SOGGA run on MgCdO₂ [R3m], at 4 gigapascals (remark: doubtful) finished: static relative permittivity = 8.5
DFT (PBEsol) run on Bi2ScAlO6 [R3], +0.75% biaxial strain in the (0001) plane finished: static relative permittivity = 47.9
r2SCAN+D4 run on BaInAlTe₄ [P4/nbm] finished: static relative permittivity = 10.1
DFT (PBEsol) run on ScAlB₂N₄ [Pm] finished: static relative permittivity = 42.9